Calculated properties

Compound  Symmetry  Functional  Formation energy from the elements [eV per atom]
ordered Ga0.5Al0.5N  No. 26  DFT (PBE)  -0.94